crystal, space group, theory, mean spacing of the layers [Å]
zirconium triselenide, P2₁/m, r²SCAN+D3(BJ), 9.394
Sn₂PtS₃Se₃, Cm, r²SCAN+rVV10, 5.901
VSnS₃Se, P2₁/m, PBE+D3(BJ), 5.529
PbSnO₂, P2₁/m, rev-vdW-DF2, 4.975
MoReS₄, C2/m, PBE+D3(BJ), 6.024
WMoS₃Se, Cm, PBE+D3(BJ), 6.114